Calculated properties

- CsCrSe2O8 (P-3, No. 147): r2SCAN meta-GGA calculated direct gap Eg^dir 2.85 eV
- Au4Ca3Ba (P4/mmm, No. 123): r2SCAN meta-GGA color coordinate L* 66, CIELAB a* 20, CIE b* 3, chroma C* 20
- Pt5CdAs (P4/mmm): r2SCAN meta-GGA average Bader volume of Pt 17.8 Å^3, average Bader volume of Cd 13.1 Å^3, average Bader volume of As 12.5 Å^3
- GeAs (R3m, No. 160): r2SCAN+rVV10 volume-normalised absorption cross-section of a small spherical particle in water over 400–700 nm 2.8 μm²/μm³, volume-normalised absorption cross-section of a small spherical particle in water over 700–1350 nm 0.23 μm²/μm³